| Formula | Space group | System | Theory | Remark | Result |
|---|---|---|---|---|---|
| orthorhombic RhSi | No. 62 | Cl interstitial defect (Cl_{i}), Cl_Si plus the kicked-out Si atom, p_HCl = p_H2 = 1 bar, competing compounds not considered | PBEsol on rescaled r2SCAN geometries | not checked against measurements | base-10 logarithm of the solid solubility of chlorine at 100 °C in atoms per matrix atom -84.3; base-10 logarithm of the solid solubility of chlorine at 400 °C in atoms per matrix atom -49.1; base-10 logarithm of the solid solubility of chlorine at 800 °C in atoms per matrix atom -32.6 |
| intermediate in the gas-phase oxidative addition of SiH4 to RuH2(PF3)3 to give RuH3(SiH3)(PF3)3 | - | singlet state, after bond formation but before bond cleavage | ωB97X-D3(BJ) | - | Si–H separation for the bond that undergoes scission in the reaction 2.03 angstrom; Mayer bond index of the Si-H bond that the reaction cleaves 0.22; r(Ru–Si) for the bond made in the reaction 2.42 angstrom; MBO(Ru–Si) for the bond formed during the reaction 0.66; r(Ru–H) for the bond made in the reaction 1.64 angstrom; MBO(Ru–H) for the bond formed during the reaction 0.65 |
| O-substituted 3C-SiC (F-43m) at a doping level of 3.0×10²¹ atoms/cm³ (6.25% of Si lattice positions) | - | ordered neutral dopants, lattice constants fixed at pristine r2SCAN values, dopant site symmetry mm2, SOC neglected | LAK on r2SCAN geometries | not checked against measurements | magnetic moment per dopant atom 2 Bohr magnetons; local magnetic moment of O 0.13 Bohr magnetons; magnetic moment on the atoms neighboring O 0.82 Bohr magnetons |
| alpha-quartz SiO2 | P3221 | B on Si's site next to interstitial Cu, net spin 1 μB at charge -1 and 0 μB at charge -2, in a metastable form at charge -2 | DD-r2SCAN | one charge is never the lowest (negative U); such barriers missed their lab check, and real ones can be far lower | classical e⁻ capture barrier (CCD curve crossing, q_initial = -1) 0.02 eV; activation barrier for capture of an electron at charge -1, Marcus model 0.03 eV |
| bilayer of a-Al2O3 on top of a-InGa3Zn2O8 | - | O atom (bonded to 1 N at 1.26 Å and 1 Al at 1.94 Å with an angle of 122°; bonded to the added N; 5.4 Å into the amorphous Al2O3 from the other interface) at an O vacancy with added N (charge +5; 5.0 Å into the amorphous Al2O3 from the interface) in a stack | HSE | one small model of the interface; includes a wider rearrangement of the stack; atoms move off their sites | net charge on O from ground-state IAO population analysis -0.38 e |
| 4H-SiC | - | vanadium substitutional on Si adjacent to a B substitutional on Si, 4H polytype, charge -1, spin 1/2, on the hexagonal site of Si and the quasi-cubic site of Si, about C1 symmetry, nucleus: V with 4 C at 1.95 to 2.02 Å, part of the defect and with the most spin | DD-PBE0 on HSE06 geometries | - | spin density integrated over the atom's Voronoi cell 0.984 electrons |
| monoclinic HfO2 | - | Nb substitutional on Hf adjacent to a Lu substitutional on Hf (Nb_{Hf}–Lu_{Hf}), charge 0, atom: Lu with 7 O at 2.13 to 2.31 Å, part of the defect | r2SCAN ΔSCF | such values missed their lab check, which had only other elements | Lu 4d binding energy minus that of lutetium substituting for hafnium in charge state -1 0.33 eV; Lu 4d initial-state CLS vs. Lu_Hf (q = -1) 0.35 eV; core-hole screening contribution to the Lu 4d binding-energy shift with respect to substitutional Lu_Hf with charge -1 -0.02 eV |
| SiH3Cl(ads) → SiH2Cl(ads) + H(ads) on Si-terminated PtSi(011), axes b < a < c, at an Si precoverage of 15.8 nm⁻² | - | surface cell area 1.58 nm² | harmonic transition-state theory on r2SCAN+rVV10//rev-vdW-DF2 | the same calculation in rev-vdW-DF2 missed its lab check on clean surfaces' barriers; the search may have missed a lower arrangement of the layer | log10 of the rate constant of the forward reaction in s⁻¹ at 200 °C 5.9; log10 of the rate constant of the forward reaction in s⁻¹ at 300 °C 6.9; log10 of the rate constant of the forward reaction in s⁻¹ at 400 °C 7.6; log10 of the fraction of gas-phase collisions with the surface that lead to reaction at 300 °C -5.1 |
| Ru | No. 194 | ordered Zr-for-Ru substitution (1 per 16 Ru sites), cell formula Ru15Zr, SG P-6m2, charge 0, tensile axis [0001], other σ_ij = 0 | r²SCAN | not checked against measurements; run without spin, though a magnetic state lies lower at the highest stress; earlier instabilities weren't tested; the pure host has one before its peak | ideal tensile strength (ITS, first local maximum in true stress) 33.0 GPa; engineering strain at the peak of the tensile stress–strain curve 11.2 %; solute-induced relative change in the host's ideal strength in tension -27.3 % |
| Ir(hfac)(CO)2 adsorbed on Ir(211) precovered with 5.5 O per nm² | - | 1.82 nm² cell, hfac: hexafluoroacetylacetonate | optB88-vdW//rev-vdW-DF2 | the same calculation in rev-vdW-DF2 missed its lab check on clean surfaces; the layer rearranges into a higher form than its reference, and a lower one may exist; the search may have missed a lower arrangement of the layer | surface binding energy of the adsorbate, E_b (negative if bound) -1.63 eV |
| CH3OH* on Al/Cu-terminated θ-CuAl2(101) | - | - | RPBE//rev-vdW-DF2 | the same calculation in rev-vdW-DF2 missed its lab check | surface binding energy of the adsorbate, E_b (negative if bound) -0.25 eV; formation energy (gas-phase references: CH4, H2O, H2) 1.04 eV |
| amorphous InGaZnO4 with 6.9 OH per nm² | - | band of the O-H stretch of OH bonded to Ga and In (one mode per cell) at the reacting site before the step O-H* + ZnEt2 → O-ZnEt* + C2H6, 1.2 nm² cell | GGA-PBEsol | not checked against measurements; one small patch, and a learned potential made the glass | IR intensity per cell from the dynamic dipole normal to the surface 29 km/mol |
| otherwise hydrogen-terminated Si(110) surface | - | reaction C2H2(g) → C2H2* (addition to dangling bonds; one C atom bonds to each site) at two top atoms that face each other across a trough (bare Si and bare Si), 1.25 nm² surface cell | r2SCAN+rVV10 | this method missed its lab check on barriers | barrier height referenced to the adsorbed state 0.06 eV; TS energy vs. separated reactants -0.09 eV; barrier for the reverse reaction 2.91 eV; E_a,overall (largest energy increase from any state to a later one) 0.06 eV |
| CH3 adsorbed on Si-terminated tetragonal MoSi2(112) precovered with 6.5 Br per nm² | - | 1.24 nm² cell | r2SCAN+rVV10//rev-vdW-DF2 | the same calculation in rev-vdW-DF2 missed its lab check on clean surfaces; the surface itself rearranges; the layer rearranges into a higher form than its reference, and a lower one may exist; the layer has a lower arrangement that the search missed | surface binding energy of the adsorbate, E_b (negative if bound) -2.54 eV; change in adsorption energy relative to the clean surface (positive = weaker binding) 0.26 eV |
| C vacancy near the interface of Al2O3 on the (0001) face of 4H-SiC | - | in 4H-SiC, 1.4 Å from Si-face Al2O3/4H-SiC(0001) interface 1, site coordinated by 4 Si | HSE | one site in one model; a metastable level; this method missed its lab check; includes rebonding | optical transition level for charge -1 → -2 above E_V of 4H-SiC 3.53 eV; Franck-Condon relaxation energy in charge state -2 after the vertical transition from -1 0.81 eV; optical transition level for charge -2 → -1 above E_V of 4H-SiC 1.98 eV; Franck-Condon relaxation energy in charge state -1 after the vertical transition from -2 0.74 eV; 1D configuration coordinate offset ΔQ, charge states -1/-2 2.7 amu^½ Å |
| (0001) face of beta-Si3N4 bearing 6.0 chlorine atoms and 6.0 NH groups per square nanometer | - | etch step (*N)2(*NH)SiCl + HF(g) → (*N)(*NH)SiClF + *NH (HF breaking the Si-N back bond (to *N)), 1.50 nm² surface cell | HSE06-D3(BJ)//r2SCAN+rVV10 | r2SCAN+rVV10 missed its lab check on barriers; a higher saddle may lie on the way | E_act (adsorbed reactants → TS) 1.84 eV; E_TS (relative to separated reactants) 1.68 eV; reverse activation barrier 1.45 eV |
| hexagonal BN | - | Mg substitutional on B adjacent to a B antisite on the N site (Mg_{B}–B_{N}), at the measured lattice, charge +2, spin 1/2, about Cs symmetry, nucleus: N with 3 B at 1.45 to 1.49 Å, 3.11 Å from the atom with the most spin, mean of 2 alike | HSE | - | ¹⁴N HFC principal value A_ii (lowest in magnitude) -0.32 MHz; intermediate-magnitude principal value of the ¹⁴N hyperfine tensor -0.56 MHz; largest-magnitude principal value of the ¹⁴N hyperfine tensor 3.79 MHz; core polarisation term of the ¹⁴N isotropic HFCC -1.30 MHz |
| O-O-bond-conserving cleavage of the Si-N bond of Si(NH2)F2-NHSiH3 by anionic HO2⁻ in water (cluster model of silicon nitride) | - | 3 extra explicit H2O, [etchant] = 1 M, associative pathway | PBE0-D3(BJ)/SMD//B3LYP-D4 | this method missed its lab check; ωB97M-V's Si-N barriers are far below those from measured etch rates | ΔG‡(25 °C, largest rise from reactants or any earlier minimum) 33.3 kJ/mol; log10(k_Eyring/s⁻¹) per bond at 25 °C with 1 mol/L etchant 7.0 |
| α-Al2O3 | No. 167 | Zn substitutional on Al adjacent to a N substitutional on O (Zn_{Al}–N_{O}), most stable configuration of each charge state | DD-r2SCAN | not checked against measurements | V_rel (q = 0) 7.8 Å³ |
| H-covered AlN(0001)-2×2 with N adatoms | - | reaction B(C2H5)3(g) + H* → B(C2H5)2* + C2H6(g) (exchange with a surface group; the molecule's C atom bonds to the surface group's H atom, and the rest of the molecule stays on the surface) at a surface N adatom, 1.00 nm² cell | RPBE//r2SCAN+rVV10 | not checked against measurements; a higher saddle may lie on the way | E_act, referenced to an intermediate 1.05 eV; energy of the transition state with respect to the infinitely separated reactants 0.95 eV; ΔE‡_rev, largest minimum-to-saddle increase 1.34 eV |
| amorphous mixed oxide of indium, gallium and zinc in the atomic proportions 2:1:3 | - | O atom (neighbours Zn at 1.94 Å (which has 4 O), Zn at 2.00 Å (4 O), In at 2.14 Å (5 O), Zn at 2.18 Å (4 O); 2.32 Å from the defect) at an O vacancy holding two H (charge 0; as two H on metals; the missing O was bonded to 3 In and 1 Zn; nearest metals In at 2.0 Å, Zn at 2.3 Å, In at 2.5 Å, In at 2.5 Å and Zn at 2.6 Å) | LAK ΔSCF on r2SCAN geometries | not checked against measurements; a learned potential made the glass | O 1s core-level binding energy shift relative to the O average in the defect-free film -0.44 eV |
| trigonal SnS2 | No. 164 | 1T, (0001)[2-1-10] shear deformation, relaxed-stress conditions for all other components | r2SCAN+rVV10 | the indices depend on the axes' setting, which may be turned 180° about c from the usual one | length of the most stretched Sn–S bond at 7.8% shear strain 2.579 angstrom; length of the most stretched Sn–S bond at 8.8% shear strain 2.579 angstrom; length of the most stretched Sn–S bond at 10.5% shear strain 2.578 angstrom |
| bare Ti(0001) | - | C atom (in C6H5CoO; bonded to H, 2 C and Co; one of 4 alike) of the adsorbed product of the step CoCp(CO)2 → Co(C5H5)(CO)* + CO*, coverage 0.84 per nm² | RPBE ΔSCF on r2SCAN+rVV10 geometries | not checked against measurements; the product may have lower forms | core-level C 1s binding-energy shift (relative to C bonded to H, 2 C and Co in gaseous CoCp(CO)2, after adding the adsorbate-free surface's work function) -1.97 eV |
| the reaction SiF4* → SiF3* + F* on Si/Ti-terminated C54-TiSi2(131) (axes a < b < c) | - | - | harmonic transition-state theory on rev-vdW-DF2 | this method missed its lab check on barriers; DFT didn't follow the whole path | log10 of the rate constant of the forward reaction in s⁻¹ at 200 °C 10.3; log10 of the rate constant of the forward reaction in s⁻¹ at 300 °C 10.6; log10 of the rate constant of the forward reaction in s⁻¹ at 400 °C 10.8; log₁₀(k_−1/s⁻¹), reverse step, per site with θ = 1 for each reacting adsorbate, T = 300 °C -1.8; log10 of the fraction of gas-phase collisions with the surface that lead to reaction at 300 °C -0.6 |
| reaction Ni(tmeda)Cl2* → Ni(CH3N(CH3)CH2CHN(CH3)CH3)Cl2* + H* on Al/Ni-terminated NiAl(110) precovered with 21.9 Ni per nm² | - | 1.64 nm² cell, tmeda: tetramethylethylenediamine | harmonic transition-state theory on r2SCAN+rVV10//rev-vdW-DF2 | the same calculation in rev-vdW-DF2 missed its lab check on clean surfaces' barriers; may include the slab's own magnetism; the program warned about an electronic state; an adsorbed state may be short-lived; the barrier may be too low, as DFT didn't follow the whole path; may be too fast, as any rise to the separated fragments isn't counted; may be bound too weakly, as this method favours another spin | log10 of the rate constant of the forward reaction in s⁻¹ at 200 °C 2.1; log10 of the rate constant of the forward reaction in s⁻¹ at 300 °C 4.0; log10 of the rate constant of the forward reaction in s⁻¹ at 400 °C 5.3 |
| fluorinated MgO(111), with 13.1 bridging F per nm², after adsorbing 4.4 HF per nm² | - | 0.92 nm² cell | r2SCAN+rVV10 | a rebuilt layer, which a real surface needn't reach; from a provisional projection | mean ICOHP of the intact back bonds to F, O before the modification (lifted surface Mg bonded to 1 F of the added atoms) -1.32 eV; mean ICOHP of the intact back bonds to F, O after the modification (lifted surface Mg bonded to 1 F of the added atoms) -1.30 eV |
| decomposition of Ir(CH2CCH2)* to Ir* + CH2CCH2* on Si-terminated IrSi(011), axes b < a < c, pre-dosed with 16.5 Si per nm² | - | surface cell area 1.57 nm² | r2SCAN+rVV10//rev-vdW-DF2 | this method puts whole depositions too far uphill; the surface itself rearranges | reaction energy relative to isolated adsorbed species, without coadsorbate interactions -1.31 eV |
| CH3CH2O adsorbed on Mo(110) precovered with 2.3 acac per nm² | - | 1.75 nm² cell, acac: acetylacetonate | optB88-vdW//rev-vdW-DF2 | the same calculation in rev-vdW-DF2 missed its lab check on clean surfaces; the layer has a lower arrangement that the search missed; the clean surface's cell may differ in width | change in adsorption energy relative to the clean surface (positive = weaker binding) 0.13 eV |
| wurtzite GaN | No. 186 | N monovacancy adjacent to a Mn substitutional on Ga (V_{N}–Mn_{Ga}), net spin moment: 4 μB for charge +3, 3 μB for charge +2 | DD-r2SCAN + one-dimensional multiphonon theory with HSE06 coupling | a lower electronic state was found; the repulsion is overstated; such values missed their lab check badly, and real capture can be far faster | direct multiphonon hole capture cross-section at 300 K, charge state +2 3.4e-19 cm² |
| clean Pt(110) | - | recoil ejection of Pt from the surface, recoil atom: outermost Pt, Pt–Pt bonds to surface: 7, direction: outward normal, recoil energy: 6.973 eV, cell area: 0.87 nm², temperature: 0 K, trajectories: 1 | r2SCAN molecular dynamics | - | local magnetic moment in the atomic spheres of the Pt at 22.17 fs 0.42 Bohr magnetons; local magnetic moment in the atomic spheres of the Pt at 41.23 fs 0.55 Bohr magnetons; local magnetic moment in the atomic spheres of the Pt at 67.28 fs 0.72 Bohr magnetons; local magnetic moment in the atomic spheres of the Pt at 98.28 fs 0.70 Bohr magnetons; local magnetic moment in the atomic spheres of the Pt at 128.06 fs 0.68 Bohr magnetons; local magnetic moment in the atomic spheres of the Pt at 176.06 fs 1.35 Bohr magnetons |
| W(CO)6 adsorbed on W(110), with half a layer of O in threefold hollows (2×1) | - | coverage 0.88 per nm², intact | r2SCAN+rVV10 | at best metastable, as a reacted form is lower in r2SCAN+rVV10 | min. d(O–W), adsorbate O to surface W 2.08 angstrom; min. d(C–W), adsorbate C to surface W 2.16 angstrom; largest Δd(C-O) on adsorption 0.264 angstrom; largest Δd(W-C) on adsorption 0.210 angstrom |
| short-circuited IrO2(100)/Hf0.5Zr0.5O2(001)/IrO2(100) capacitor with a polar Pca2_1 film and O-terminated electrodes | - | 8 cation planes thick, ordered alloy, rutile IrO2 strained to fit the film, abrupt single-domain model, polarization counted from cubic fluorite, with 1/2 N added for each outermost cation at its top interface | LDA on r2SCAN+rVV10 geometries | not checked against measurements; an electrode reconstructed; such voltages were far off in lab checks, mostly with the wrong sign | built-in potential difference at zero D field (electron SBH, top minus bottom) 0.38 V |